{"formula": "N on O's site in amorphous In-Ga-Zn oxide (In:Ga:Zn = 10:1:1)", "case": "at an O site originally bonded to In at 2.09 Å, In at 2.15 Å, In at 2.18 Å", "xc": "HISS", "remark": "a learned potential made the glass; not checked against measurements, and a related check on crystals missed; a single hole may be bound too weakly; one site in one model", "effective correlation energy U [eV]": 0.71}
{"formula": "Si on C's site near the interface of SiO2 on the polar faces of 4H-SiC", "case": "3.0 Å into the 4H-SiC from interface 2, the C face, (000-1), of 4H-SiC against SiO2, at a site bonded to 4 Si", "xc": "DFT-r2SCAN", "remark": "one site in one model; includes a wider rearrangement of the stack; the same calculation in HSE06 missed its lab check", "effective correlation energy U (charge +1) [eV]": 0.69}